Computed values

When a germanium-for-indium substitution in AlAsInSb (P3m1) (1 in 9) is calculated with PBE (remark: doubtful: it includes the strain energy of another functional's geometry), the substitution energy E_sub is 0.9 eV.
When a magnesium-for-bismuth substitution (site 2 of 3) in a sheet of Bi3SbTe6 (1 in 6) is calculated with MACE-MPA-0 (machine-learned potential), the substitution energy E_sub is -0.7 eV.
When Ta substituting for Zr in Hf3ZrN4 (P4/mmm) (1 in 4) is calculated with PET-MAD-S 1.6 (machine-learned potential), the substitution energy E_sub is 1.9 eV.
When C substituting for N (site 1 of 2) in Sc2InN3 (Immm) (1 in 15) is calculated with LDA (remark: doubtful: it includes the strain energy of another functional's geometry), the substitution energy E_sub is 4.3 eV.
We ran r²SCAN on a silicon-for-antimony substitution in Cu3SbSe4 (I-42m) (1 in 4) and found that its substitution energy E_sub is -1.0 eV.
We ran SevenNet-0 (machine-learned potential) on Te substituting for P (site 2 of 3) in In5AlP6 (P-4m2) (1 in 12) and found that its substitution energy E_sub is 0.3 eV.
When an indium-for-germanium substitution in GeSn7 (P-43m) (1 in 4) is calculated with PET-OMat-S (machine-learned potential), the substitution energy E_sub is -0.1 eV.
When an iron-for-ruthenium substitution in AgAlRhRu (F-43m) (1 in 8) is calculated with PBE, the substitution energy E_sub is -0.3 eV.
We ran PBE+D3(BJ) on an iron-for-tungsten substitution in MoS2Se2W (P3m1) (1 in 4) and found that its substitution energy E_sub is 2.3 eV.
When an yttrium-for-strontium substitution in Al4Sr (I4/mmm) (1 in 5) is calculated with PBEsol, the substitution energy E_sub is 0.2 eV.
When an iron-for-nickel substitution in hexagonal NiSe (P63/mmc) (1 in 16) is calculated with MACE-MPA-0 (machine-learned potential), the substitution energy E_sub is 0.3 eV.
We ran r²SCAN on a cobalt substitutional in fcc Ru (1 in 27) and found that its substitution energy E_sub is 0.6 eV.